compound & space group & system & theory & calculated bandgap energy [eV] & measured \\
\hline
MnAs$_2$F$_{12}$ & #2 & - & HSEsol & 5.04 & - \\
Ag6Cd2HgSn3S6Se6 & P1 & - & DFT-HSE06 & 0.87 & - \\
TiBaO$_3$(001) slab & #11 & slab thickness = 12.6 Å & DFT-HSE06 & 5.18 & bulk TiBaO3 (tetragonal, P4mm): band gap 3.3 eV \\
NiMnN$_2$(110) slab & #122 & slab thickness = 7.5 Å & HSEsol & 0.00 & - \\